First-principles data

At the DFT-LDA level, TaW₃Ru₂ [Cmmm] (remark: doubtful: it includes the strain energy of another functional's geometry) shows a ΔH_f of 0.08 eV per atom.

According to r2SCAN meta-GGA, cubic spinel zinc germanate [Fd3̄m] has a ΔH_f of -1.71 eV per atom.

According to vdW-DF-cx, Sc₂PdAg [P4/mmm] has a ΔH_f of -0.59 eV per atom.

At the MACE-MPA-0 (machine-learned potential) level, strontium orthogermanate [P2₁/m] shows a ΔH_f of -2.61 eV per atom.

According to HSE06 hybrid DFT, Na₂PdO₂ [Cmc2₁] has a ΔH_f of -1.14 eV per atom.

At the r2SCAN meta-GGA level, Ag4ICl3 [Pm-3m] shows a ΔH_f of -0.56 eV per atom.

At the vdW-DF3-opt2 level, CsNaZn₂P₂ [P3̄m1] shows a ΔH_f of -0.44 eV per atom.

According to PBEsol+D3, KLi2Bi [R-3m] (remark: doubtful: it includes the strain energy of another functional's geometry) has a ΔH_f of -0.49 eV per atom.

According to PET-OMAD-S (machine-learned potential), blue gold (AuIn₂) has a ΔH_f of -0.24 eV per atom. Experiment gives it a formation enthalpy of -18 kcal/mol (298.15 K).

At the HSE06 hybrid DFT level, In6GaPAs6 [R3m] (remark: doubtful: it includes the strain energy of another functional's geometry) shows a ΔH_f of -0.35 eV per atom.

At the r2SCAN meta-GGA level, BaPbBO3Br [P3] shows a ΔH_f of -2.39 eV per atom.

At the PET-OMAD-S (machine-learned potential) level, Na₂InBiI₆ [R3] shows a ΔH_f of -0.89 eV per atom.

At the DFT (PBEsol) level, Mg2Zn3Se3TeS [Cm] shows a ΔH_f of -0.82 eV per atom.

According to BLYP, La₃HfSc₂Ga₆ [Cmmm] (remark: doubtful: it includes the strain energy of another functional's geometry) has a ΔH_f of -0.44 eV per atom.

At the SCAN level, AuCoS₂ [R3̄m] (remark: doubtful: it includes the strain energy of another functional's geometry) shows a ΔH_f of -0.52 eV per atom.

According to MACE-MPA-0 (machine-learned potential), BeHg2MgTe4 [I-4] has a ΔH_f of -0.39 eV per atom.